Calculated properties

- WRe (space group Cmmm): PBE E_form 0.1 eV/atom
- Ni2CuInSb (nickel copper indium antimonide) (space group P3m1, No. 156): PBEsol E_form -0.1 eV/atom
- TiCsTeSe (space group Pmm2, No. 25): PBE (remark: doubtful: it includes the strain energy of another functional's geometry) E_form -0.8 eV/atom
- SrLa2ZrO6 (strontium lanthanum zirconium oxide) (space group P2_1/c, No. 14): PBE (remark: doubtful: it includes the strain energy of another functional's geometry) E_form -3.3 eV/atom
- RuCoTiSi6 (ruthenium cobalt titanium silicide) (space group I4mm, No. 107): PBEsol E_form -0.4 eV/atom
- intermetallic PdFe3 (space group Fm-3m, No. 225): PBEsol E_form 0.1 eV/atom
- B2NP (space group P3m1): SevenNet-l3i5 (machine-learned potential) (remark: doubtful: it relaxed to a cell whose proportions differ from the given one's by over 8%) E_form -0.3 eV/atom
- Ni6BGa2 (space group P-62m): PBE E_form -0.3 eV/atom